Task: estimate the r2SCAN+U result for MnSeO4·H2O (#15).
Answer: maximum local spin magnetic moment μ_spin within a sphere 4.22 μB and energy change from the most favourable altermagnetic order to the most favourable competing order -3.3 meV per magnetic atom

Task: estimate the r2SCAN+U result for Cr4 Mg3 O24 P6 (#2).
Answer: maximum local spin magnetic moment μ_spin within a sphere 2.37 μB

Q: What does r²SCAN give for In3 La1 Y12 (#123)?
A: The maximum local spin magnetic moment μ_spin within a sphere is 0.49 μB.

Task: estimate the r²SCAN result for In2 Sc1 Y1 (#123).
Answer: maximum local spin magnetic moment μ_spin within a sphere 0.44 μB

Q: What does r²SCAN give for Cr1 Ga3 Rh4 (#166)?
A: The maximum local spin magnetic moment μ_spin within a sphere is 3.10 μB.

Q: What does r2SCAN+U+rVV10 give for Al2 Br8 Ni1 (#15)?
A: The maximum local spin magnetic moment μ_spin within a sphere is 1.64 μB.

Q: What does r²SCAN give for Sb1 Ti2 Zr1 (#63)?
A: The maximum local spin magnetic moment μ_spin within a sphere is 0.71 μB.

Task: estimate the r²SCAN result for Cr1 Nb1 Ni6 (#25).
Answer: maximum local spin magnetic moment μ_spin within a sphere 2.53 μB

Q: What does r²SCAN give for Co2 Cu1 La1 (#160)?
A: The maximum local spin magnetic moment μ_spin within a sphere is 1.85 μB.

Task: estimate the r²SCAN result for H8 Mn1 N4 Na2 (#14).
Answer: maximum local spin magnetic moment μ_spin within a sphere 3.97 μB and energy change from the most favourable altermagnetic order to the most favourable competing order -2.5 meV per magnetic atom

Q: What does r²SCAN give for Mn3 Ni2 Pt3 (#71)?
A: The maximum local spin magnetic moment μ_spin within a sphere is 4.02 μB.

Task: estimate the r²SCAN result for Ge1 Mn2 Pt5 (#55).
Answer: maximum local spin magnetic moment μ_spin within a sphere 4.15 μB and energy change from the most favourable altermagnetic order to the most favourable competing order -11 meV per magnetic atom